Computed values

Zr4AlN2 [Cmcm] was studied in r2SCAN, where its CIELAB lightness L* equals 75, its a* coordinate in CIELAB color space equals 0.00, its CIELAB b* equals 1 and its chroma C* equals 1. Within r2SCAN, the Hf-Ti-Fe-Co compound HfTiFeCo [F-43m] is found to have a CIELAB lightness L* of 78, an a* coordinate in CIELAB color space of 0.00, a CIELAB b* of -2 and a chroma C* of 2. the Hf-Rh-Ga compound Hf2RhGa2 [P4/mbm] was studied in r2SCAN, where its CIELAB lightness L* equals 74, its a* coordinate in CIELAB color space equals 0.00, its CIELAB b* equals -4 and its chroma C* equals 4. Within r2SCAN, the Ti-Ta-Ni-Sn compound Ti4TaNi5Sn5 [R3m] is found to have a CIELAB lightness L* of 78, an a* coordinate in CIELAB color space of -1, a CIELAB b* of 3 and a chroma C* of 3. Within r2SCAN, the La-Ni-Zn compound LaNiZn2 [Cmcm] is found to have a CIELAB lightness L* of 80, an a* coordinate in CIELAB color space of -2, a CIELAB b* of -1 and a chroma C* of 2. Within r2SCAN, VMn2Co5 [I4/mmm] is found to have a CIELAB lightness L* of 82, an a* coordinate in CIELAB color space of 2, a CIELAB b* of 0.00 and a chroma C* of 2. Y2Ni4ZnSi3 (yttrium nickel zinc silicide) [P-4m2] was studied in r2SCAN, where its CIELAB lightness L* equals 77, its a* coordinate in CIELAB color space equals -3, its CIELAB b* equals 13 and its chroma C* equals 13. Within r2SCAN, the Ba-Mg-Zn-In compound BaMgZn2In2 [P-3m1] is found to have a CIELAB lightness L* of 83, an a* coordinate in CIELAB color space of -1, a CIELAB b* of -1 and a chroma C* of 1.